DFT results

According to r2SCAN, SrAl2NbO6 (space group R32) has a cell volume per atom of 10 Å3/atom.